Calculated properties

[ωB97M-V//r2SCAN+rVV10] amorphous SiO2 with 4.1 OH per nm², reaction [C2H3O2]* + Ru(acac)2(CO)2 → [C2H3O2]Ru(acac)2(CO)* + CO (Ru(acac)2(CO)2 = bis(acetylacetonato)dicarbonylruthenium) at a full inhibitor layer of acetic acid (bound by AcOH + OH* → C2H3O2* + H2O; 3.4 per nm²), less one molecule per cell,, 1.45 nm² cell (remark: not checked against measurements; an unconfirmed saddle; one patch of a glass that a learned potential made; the slab has a lower form): transition-state energy referenced to the reactants at infinite separation = 1.17 eV, activation barrier relative to the adsorbed state = 2.24 eV